Simulation summary

Calculations on an ordered substitutional alloy with As occupying 1/8 of the N sites in aluminium nitride (AlN) (P6_3mc) (B4 parent lattice, cell formula Al8N7As, cell symmetry P3m1, total charge 0) with r²SCAN (remark: good to about 1 Å³) yield a volume change per As atom (from the pure host) of 18.8 Å³.